RPBE predicts that a Σ = 13 (510)[001] symmetrical tilt grain boundary decorated with oxygen in face-centred cubic Cu (1.02 solute atoms per nm²) (remark: the same calculation in r2SCAN missed its lab check) has a segregation energy from its most stable site in bulk Cu (negative if bound) (most stable site) of -1.13 eV.